Simulation summary

Crystal; Symmetry; Case; Method; Result
KBaCu2As2; P-3m1; -; r²SCAN; magnetization M 0.00 Bohr magnetons per atom
Yb2InPb2; Cmmm; -; r²SCAN; "crystallographic density D_x 10.59 g/cm^3; formation energy with respect to competing phases 28 meV atom⁻¹; E_coh per atom 2.97 eV per atom; density of states at the Fermi level 0.62 per eV per atom"
Pd5TlSe; P4/mmm; -; r²SCAN; average volume per atom 16.9 Å³ per atom
Mg(CN)2; P-43m; -; HSE; theoretical smallest valence-to-conduction band separation at the same k-point 8.20 eV
Tb4O3Cl6; P-31m; temperature: 300; Boltzmann equation in r2SCAN+rVV10; "r2SCAN BTE lattice thermal conductivity at 300 K, averaged over x, y and z 3.62 W/m-K; 300 K lattice thermal conductivity (LTC) in the lowest-κ direction from r2SCAN Boltzmann transport calculations 0.37 W/m-K; κ_L,max/κ_L,min (r2SCAN+vdW, 300 K) 14.0; mode-averaged phonon linewidth normalized by frequency at 300 K in r2SCAN with van der Waals corrections 2.6 %; coherence fraction κ_C/(κ_P + κ_C) at 300 K from r2SCAN BTE calculations 10 %"
K3Ba5Cu10Te16; P4mm; -; r²SCAN; enthalpy of formation -0.81 eV per atom
PbInBSe4; I-4; -; r2SCAN+rVV10; average volume per atom 24.4 Å³ per atom
NaScS2; R-3m; temperature: 300; Boltzmann equation in PET-MAD, on a structure that the potential relaxed and DFT didn't; "directionally averaged lattice contribution to the thermal conductivity at 300 K (MLFF + BTE) 6.91 W/m-K; BTE-calculated κ_latt in the direction of easiest heat flow at 300 K (ML interatomic potential) 8.62 W/m-K; κ_L along the lowest-κ direction at 300 K (MLIP, BTE) 3.49 W/m-K; κ_L anisotropy (max/min) at 300 K from the phonon BTE with an ML potential 2.47; directionally averaged lattice thermal conductivity κ_L of the isotopically pure crystal at 300 K from the phonon BTE with an ML potential 6.95 W/m-K; average fractional linewidth Γ/ω at T = 300 K from the phonon BTE with an ML potential 1.3 %"